Simulation summary

Formula, System, Functional, Remark, Adsorbed-product state energy with respect to the isolated reactants [eV], Energy of the separated products relative to the separated reactants [eV]
amorphous Si3N4 with surface densities of 4.3 NH2 and 4.3 NH per nm², "reaction [C2H3O2]* + Mo(MeCp)(CO)2(NO) → [C2H3O2]Mo(MeCp)(CO)(NO)* + CO (Mo(MeCp)(CO)2(NO) = dicarbonyl(methylcyclopentadienyl)(nitrosyl)molybdenum) at a full inhibitor layer of acetic acid (bound by AcOH + NH2* → C2H3O2* + NH3; 4.3 per nm²), supercell area of 1.16 nm²", HSE06-D3(BJ)//r²SCAN+rVV10, not checked against measurements; its edge-sharing tetrahedra may be unusually reactive; one patch of a glass that a learned potential made; the slab has a lower form, 0.65, 0.78